First-principles data

When a B atom (bonded to 3 F, and to O of the surface) of intact adsorbed BF3 on Si0.5Ge0.5(100) with all dimers as OH–Si–Ge–H, alternating in orientation along the row (coverage 0.82 per nm²) is calculated with HSE06 ΔSCF on r2SCAN+rVV10 geometries (remark: not checked against measurements; one random arrangement of the alloy), the XPS chemical shift of B 1s vs. B bonded to 3 F in BF3(g) is -3.79 eV.
We ran r2SCAN ΔSCF on a complex of a substitutional Al impurity at the B site and N on the B site in hexagonal boron nitride (at the measured lattice, charge +2, atom: B with 3 N at 1.41 to 1.51 Å, 2.5 Å from the defect) (remark: such values missed their lab check, which had only other elements) and found that its B 1s BE shift vs. pristine crystal is 2.48 eV, its initial-state B 1s binding-energy shift with respect to the pristine crystal is 2.64 eV and its final-state relaxation contribution to the B 1s BE shift from the perfect-lattice value is -0.16 eV.
We ran r2SCAN ΔSCF on a complex of a substitutional B impurity at the Ga site and a substitutional Zn impurity at the Ga site in GaN (gallium(III) nitride) (charge -1, atom: B with 4 N at 1.59 to 1.70 Å, part of the defect) (remark: such values missed their lab check, which had only other elements) and found that its ΔEB(B 1s) relative to B_Ga (q = 0) is -0.52 eV, its B 1s initial-state CLS vs. B_Ga (q = 0) is -0.53 eV and its final-state contribution to the B 1s core-level shift relative to B on the Ga site in charge state 0 is 0.01 eV.